formula, case, functional, remark, "centroid of the second-lowest majority-spin Ta d band in the conduction band, measured from the valence band maximum [eV]", "minimum energy of the second-lowest majority-spin Ta d band within the conduction band, measured from the valence-band edge [eV]", top of the second-lowest spin-majority Ta d sub-band lying in the conduction band relative to the valence band maximum [eV], occupation of the second-lowest majority-spin Ta d level in the CB [%], Ta site projection of the second-lowest spin-majority Ta d-derived conduction-band state [%]
Zn2SnO4 (P4122) with Ta on 6.25% of the Zn sites (1.5×10²¹ cm⁻³), "periodic array of neutral dopants, site beside 6 O, at the undoped r2SCAN lattice, site symmetry 1, no spin-orbit coupling", TASK on r²SCAN geometries, not checked against measurements; its carriers are neither clearly free nor bound, 5.53, 5.07, 6.13, 0.0, 46